First-principles data

Q: What does PBE0-D3(BJ) give for gaseous GeH3(tBu)?
A: The Ge-H distance (centre to ligand) is 1.533 Å, the Ge-C distance (centre to ligand) is 1.972 Å, the intrinsic atomic orbital charge on the central Ge is 0.45 e and the Bader charge on the central Ge is 1.40 e.

Task: estimate the scalar-relativistic r2SCAN result for a pair of neutral Al and S atoms in vacuum (lowest electronic state found).
Answer: energy of the next electron configuration found above the lowest (0.3 Å apart) 0.17 eV and energy of the next electron configuration found above the lowest (0.35 Å apart) 0.72 eV

Q: What does r2SCAN+rVV10//rev-vdW-DF2 give for the reaction SiClI2* → SiI2* + Cl* on Si-terminated Mo3Si(110) (remark: the same calculation in rev-vdW-DF2 missed its lab check)?
A: The activation barrier from the adsorbed reactant is 0.70 eV.

Q: What does PBE0-D3(BJ)/SMD//B3LYP-D4 with no outer waters give for the complexation equilibrium [Cu(NH3)5]²⁺ + NH3 ⇄ [Cu(NH3)6]²⁺ in water (remark: the same calculation in ωB97M-V/SMD missed its lab check; the method's mean absolute error on like measurements is 8.8 log units)?
A: The log10 of the binding constant at 25 °C is -2.1.

Q: What does rev-vdW-DF2//r2SCAN+rVV10 give for Cl2 adsorbed on a free monolayer of MoS2, with one top S in 16 missing (coverage 0.72 per nm², intact) (remark: not checked against measurements; at best metastable, as a reacted form is lower in r2SCAN+rVV10)?
A: The adsorption energy (negative if bound) is -0.27 eV.

Q: What does r2SCAN+rVV10 give for the reaction Si-Si + HF → Si-F + H-Si of one molecule with one Si-Si bond in hydrogenated amorphous SiC with 42 atomic percent hydrogen (simulated as Si40C44H60) (mean over 3 typical bonds) (remark: barely checked against measurements; the glass is a bond-switching model; probably about 0.2 eV too low, to judge by coupled cluster on molecules; many such bonds gave no path; at some sites the attacked bond doesn't fully break)?
A: The transition-state energy (relative to the free gas and the empty glass) is 1.61 eV and the activation barrier (from the molecule's lowest state beside the bond) is 2.07 eV.

Q: What does r2SCAN ΔSCF give for a vacancy of Si next to interstitial H in Si2N2O (space group Cmc21) (charge -3, atom: Si with 3 N at 1.62 to 1.78 Å and 1 O at 1.67 Å, 2.9 Å from the defect) (remark: such values missed their lab check; the frozen core may make Si's shifts 10 to 20% too large)?
A: The core-level Si 2p binding-energy shift (relative to the perfect crystal) is -2.89 eV, the initial-state part of the Si 2p shift (relative to the perfect crystal) is -2.85 eV and the final-state (screening) part of the Si 2p shift (relative to the perfect crystal) is -0.04 eV.

Q: What does BEEF-vdW on rev-vdW-DF2 geometries give for an ordered monolayer of the sulfonic acid C8H18O3S (R-SO3H → RSO3* + H*, R = octyl, H* on a surface anion) on unfunctionalized Cu2O(111) (remark: this kind of calculation missed its lab check; a non-stoichiometric surface may be more stable; at one density or more, not every molecule is bonded to the surface; at one density or more, protons moved, so the layer isn't quite the equation's product; at one density or more, includes a rearrangement of the surface)?
A: The packing density with the lowest energy per molecule (out of 3.23 and 4.84) is 3.23 molecules/nm².

Q: What does r2SCAN+rVV10 give for H-covered Cu(110) at a coverage of 1.4 H atoms/nm², starting from the clean surface (0.72 nm² cell)?
A: The mean Bader charge before the modification (surface Cu bonded to 1 H of the added atoms) is -0.01 e, the mean Bader charge after the modification (surface Cu bonded to 1 H of the added atoms) is 0.10 e, the mean length of the intact back bonds to Cu before the modification (surface Cu bonded to 1 H of the added atoms) is 2.490 Å and the mean length of the intact back bonds to Cu after the modification (surface Cu bonded to 1 H of the added atoms) is 2.507 Å.

Q: What does PBE0-D3(BJ)//ωB97X-D3(BJ) give for the gas-phase dissociation MgH(NHMe) → Mg(NHMe) + H (remark: not checked against measurements)?
A: The bond dissociation energy at 0 K is 2.78 eV.

Q: What does hybrid DFT (HSE06) give for a Gd_{C} center in β-silicon carbide (with the pure elements as reservoirs) (remark: the guest's 4f shell is frozen; not checked against measurements)?
A: The formation energy with Fermi level in mid gap is 9.36 eV, the most stable charge with Fermi level in mid gap is 3 e, the formation energy with Fermi level at valence band top (charge +4) is 5.79 eV, the formation energy with Fermi level at valence band top (charge +3) is 6.02 eV and the formation energy with Fermi level at valence band top (charge +2) is 7.13 eV.

Task: estimate the DFT (r2SCAN) result for an O atom (bonded to 3 In and 1 Ga; 2.71 Å from the defect) at interstitial H (charge -1; as H on metal; nearest metals In at 1.9 Å, In at 2.3 Å, In at 2.7 Å, In at 3.2 Å and Ga at 3.4 Å) in amorphous indium-gallium oxide (1:1 In:Ga) (remark: not checked against measurements; a learned potential made the glass; usually not the lowest form at this charge; without the cell's charged background, about 0.2 eV higher per unit of positive charge; with the core hole its sign may differ).
Answer: initial-state O 1s binding-energy shift (relative to its element's mean in the defect-free film) -0.14 eV and initial-state O 1s binding-energy shift (relative to the same atom without the defect) -0.19 eV

Task: estimate the DFT-PBEsol result for the polar Pca2₁ phase of ZrO2 with 6.25 cat.% Y and compensating vacancies on 1.56% of O sites ((111) film at +2% biaxial strain, one quasi-random Zr30Y2O63 cell, single domain, axis 1 the long one and 3 along the polarization as counted from fluorite) (remark: not checked against measurements).
Answer: piezoelectric constant e33 -1.32 C/m², piezoelectric constant e31 -1.97 C/m², piezoelectric constant e32 -1.94 C/m², piezoelectric constant e15 -0.30 C/m² and piezoelectric constant e24 0.82 C/m²

Task: estimate the HSE06 ΔSCF on r2SCAN+rVV10 geometries result for a surface Hf atom (bonded to 4 O, and to O of the adsorbate; 0.8 Å below the adsorbate-free surface's top heavy atom) beside reacted MeOH (split into CH3O (on Hf) and H (on O)) on bare monoclinic HfO2(001) (coverage 0.95 per nm²) (remark: its lab check passed, but had no case like this; the surface is metastable, as it has a lower form; its calibration, in a metal, may not carry over; other products may be lower; less sure for a transition metal in a compound).
Answer: core-level Hf 4f7/2 binding energy (from the vacuum level of the adsorbate-free surface, calibrated to one measured line) 21.76 eV

Task: estimate the harmonic transition-state theory on optB88-vdW//rev-vdW-DF2 result for the reaction CHCHCHCHCHO* + O* → CHCHCHCHCO* + OH* on Co(0001) (remark: the same calculation in rev-vdW-DF2 missed its lab check on barriers).
Answer: log10 of the forward rate constant in s⁻¹ (200 °C, per site at unit coverages) 1.8, log10 of the forward rate constant in s⁻¹ (300 °C, per site at unit coverages) 3.8, log10 of the forward rate constant in s⁻¹ (400 °C, per site at unit coverages) 5.2 and log10 of the backward rate constant in s⁻¹ (300 °C, per site at unit coverages) 4.7

Q: What does harmonic transition-state theory on optB88-vdW//rev-vdW-DF2 give for the COOH* fragmentation step giving CO* + OH* on an Mo(111) slab (remark: the same calculation in rev-vdW-DF2 missed its lab check on barriers)?
A: The log10 of the forward rate constant in s⁻¹ (200 °C) is 11.9, the log10 of the forward rate constant in s⁻¹ (300 °C) is 12.1, the log10 of the forward rate constant in s⁻¹ (400 °C) is 12.3 and the log10 of the backward rate constant in s⁻¹ (300 °C, per site at unit coverages) is 2.4.

Task: estimate the r2SCAN-D4//ωB97X-D3(BJ) result for the gas-phase dissociative electron attachment e⁻ + Ti(iPr)Cl3 → Ti(iPr)Cl2 + Cl⁻ (remark: not checked against measurements).
Answer: thermochemical threshold energy at 0 K 0.94 eV

Task: estimate the scalar-relativistic ωB97M-V result for a pair of neutral Tc and Sb atoms in vacuum (lowest electronic state found, spin-unrestricted) (remark: unlike r2SCAN's).
Answer: net number of unpaired spins (2.2 Å apart) 2 and net number of unpaired spins (2.4 Å apart) 2

Task: estimate the RPBE//r2SCAN+rVV10 result for the etch step (*O)SiF3 + ClF3(g) → *OClF2 + SiF4(g) (ClF3 breaking the last Si-O back bond; once the site has reacted with 1 HF) on a-SiO2 with a surface fluorine concentration of 4.1 at./nm² (at the Si that starts bonded to F at 1.56, F at 1.57, F at 1.57 and O at 1.61 Å, whose 1.61 Å bond breaks, 1.45 nm² cell) (remark: not checked against measurements; a better way to the gas may need less; one patch of a glass that a learned potential made; one site of one small amorphous model; other bonds change too; the surface is metastable, as it has a lower form).
Answer: desorption energy of the gaseous product -0.23 eV

Task: estimate the optB88-vdW//rev-vdW-DF2 result for the reaction Ru(cyclo[CH2CHCHCHCHCH])(cymene)* → Ru(cymene)* + cyclo[CH2CHCHCHCHCH]* on Ru(0001) (cymene: p-cymene) (remark: this method puts whole depositions too far uphill).
Answer: reaction energy (each species adsorbed separately) -0.94 eV

Q: What does r2SCAN+rVV10 give for wurtzite AlN with Zn on 16.7% of the cation sites and Ti on 16.7% of the cation sites ((0001) film at 0% biaxial strain, one quasi-random Al32Zn8Ti8N48 cell)?
A: The effective coordination number of N is 3.9 and the mean bond length of N is 1.911 Å.

Q: What does r2SCAN + T-matrix and Boltzmann transport give for a Sb_{Be} center in bromellite (beryllia) (charge +1, no free-carrier scattering, 1e20 defects/cm³, 300 K, relaxation-time approximation) (remark: this method missed its lab check on dopants that give free carriers; the defect's scattering is probably a little low)?
A: The phonon frequency (below which 50% of the heat is carried) is 11 THz and the phonon mean free path (below which 50% of the heat is carried) is 28 nm.

Q: What does B3LYP-D4/C-PCM give for the Zn-O bond-breaking step in the etching of In, Ga, Zn or Sn oxide (e.g. IGZO or ITO, modeled by the Zn(OH)(H2O)2-OZn(OH)(H2O)2 cluster) by aqueous OH⁻ (3 further explicit waters, etchant at 1 mol/L, hydrolysis) (remark: this method missed its lab check; the metal has fewer neighbors than in many solids, so may react far more easily than its film; the metal may hold too few waters; ωB97M-V's barriers on metals are below measured ones; forms with a further bridge, which can be much lower, were left out)?
A: The Gibbs energy rise at 25 °C (between the two points that set ωB97M-V's barrier) is 46.6 kJ/mol.

Q: What does PBE0-D3(BJ)//ωB97X-D3(BJ) give for gaseous SiEtF2 (name: ethyldifluorosilicon) (remark: this method's mean absolute error is over its lab check's limit)?
A: The adiabatic electron affinity is 1.48 eV.